According to DFT-r2SCAN, KZn12Al [Fm-3c] has a rigidity modulus of 43 GPa and an E-modulus of 108 GPa. According to a learned potential, on a structure that the potential relaxed and DFT didn't, RhSi2 [Fm-3m] has a MLIP-relaxed volume (no DFT relaxation) of 14.80 Å3/atom, an E_f (MLIP energy and geometry, not DFT-relaxed) of -0.458 eV/atom and a ΔE_MLIP vs. competing phases (MLIP-relaxed, not DFT-relaxed) of 96 meV/atom. According to r2SCAN+rVV10, rhombohedral KSbTe2 [R-3m] has a magnetization M of 0.00 μB/atom. According to r2SCAN+rVV10, the (001) surface of SiO(SeO3) [P21/c] has a surface energy σ of 0.20 J/m². At the DFT-r2SCAN level, rhombohedral Cr3Re2C4 [R3m] shows a magnetization M of 0.00 μB/atom. At the DFT-HSE06 level, monoclinic LiSbO2 [C2/c] shows a theoretical Eg^dir of 3.88 eV. According to Boltzmann transport with scattering in proportion to the density of states (r2SCAN's bands fitted to HSE06's, with spin-orbit coupling), rhombohedral BiCuTe2 [R3m] (temperature: 300, bands: hse06, doping: 20) has a Seebeck coefficient at 300 K and an electron concentration of 10²⁰ cm⁻³ with a scattering rate proportional to the density of states of 24 μV/K and a p-type Seebeck coefficient S (10²⁰ cm⁻³, 300 K, DOS-proportional scattering) of 12 μV/K. According to Boltzmann equation in PET-MAD, on a structure that the potential relaxed and DFT didn't, with Sn's mass set to 72.6, ZnGa2SnN4 [I-42m] (temperature: 300, mass of: Sn, mass: 72.6) has a κC/(κP + κC) at T = 300 K (MLIP-based phonon BTE, mass substitution on one element) of 0.28 %, a four-phonon scattering fraction for heat-carrying phonons at 300 K (BTE, MLIP, one element's mass changed) of 4.4 %, a phonon MFP at 50% κL accumulation at 300 K from the MLIP-based BTE with the atomic mass of one element modified of 252.1 nm, a κ_lat(300 K) along the a axis from the BTE with MLIP force constants and mass substitution on one element of 80.98 W/(m·K), a lattice thermal conductivity along the b axis at 300 K from the Boltzmann transport equation using a machine-learning potential with the atomic mass of one element changed of 80.98 W/(m·K) and a lattice thermal conductivity along the c axis at 300 K (BTE, machine-learning potential) with the atomic mass of one element changed of 80.19 W/(m·K). At the DFT-r2SCAN level, YGa(BO3)2 [R-3] (temperature: 300, grain: 20) shows a r2SCAN Boltzmann-transport lattice thermal conductivity κl along the best-conducting direction at 300 K of 10.26 W/(m·K), a direction-averaged phonon thermal conductivity of the isotopically pure crystal at 300 K from the Boltzmann transport equation with r2SCAN of 10.15 W/(m·K), a fractional four-phonon contribution to the inverse lifetime of heat-carrying phonons at 300 K from Boltzmann transport theory at the r2SCAN level of 3.9 %, a κ-weighted median phonon MFP (r2SCAN, BTE, 300 K) of 46.4 nm, an aa component of the lattice thermal conductivity tensor at 300 K (BTE with r2SCAN force constants) of 10.26 W/(m·K) and a BTE-calculated b-direction phonon thermal conductivity κph at 300 K in r2SCAN of 10.26 W/(m·K). At the DFT-HSE06 level, hexagonal LaTa3O6 [P6322] shows a theoretical Eg^dir of 2.47 eV, a theoretical fundamental gap including spin–orbit effects of 2.08 eV, a ρ of 9.59 g/cc and an energy relative to competing phases of 20 meV/atom. According to DFT-r2SCAN, the (10-12) surface of KNa3Li4(O2)4 [P-3m1] has a surface energy σ of 0.56 J/m². According to derived from displacements and Berry phases for the dielectric response (r2SCAN), monoclinic Al2VO5 [C2/c] has a frequency of the softest polar mode of 198 1/cm. At the DFT-r2SCAN level, cubic Dy2RhCu [Fm-3m] (remark: 4f moments left out) shows a magnetization M of 0.00 μB/atom. At the DFT-r2SCAN level, cubic U4PdGa12 [Im-3m] shows a rigidity modulus of 69 GPa and an E-modulus of 166 GPa. According to DFT-r2SCAN, rhombohedral LiMn3AsTe3 [R3m] has a ρ of 4.54 g/cc, an energy relative to competing phases of 194 meV/atom, an E_coh per atom of 3.08 eV/atom and a N(EF) of 0.24 per eV per atom. According to DFT-r2SCAN, tetragonal NiCuSi4 [P4/mmm] has a magnetization M of 0.00 μB/atom. According to DFT-r2SCAN, a (100) slab of cubic YB12 (yttrium dodecaboride) [Fm-3m] has a surface energy σ of 2.72 J/m². At the DFT-r2SCAN level, tetragonal ordered Sn0.125Ge0.375Si0.5 [I-42m] shows a ρ of 4.11 g/cc, an energy relative to competing phases of 69 meV/atom and an E_coh per atom of 4.13 eV/atom. According to DFT-r2SCAN, cubic Cu3Sn2Si3P6(110) surface [I-43m] (remark: may be polar) has a surface energy σ of 0.83 J/m². At the HSEsol level, triclinic Cd2ZnAlSi2As5Se [P1] shows a ΔHf of -0.35 eV/atom. According to DFT-r2SCAN, Li4O(O2) [P-6m2] has a magnetization M of 0.00 μB/atom. At the DFT-r2SCAN level, cubic HfIr2 [Fm-3m] shows a compression modulus of 188 GPa. At the DFT-r2SCAN level, cubic FeCo6Cu(111) surface [Fm-3m] shows a surface energy σ of 2.20 J/m². According to DFT-r2SCAN, orthorhombic Ba3MgGeN4(101) surface [Pnna] has a surface energy σ of 0.88 J/m².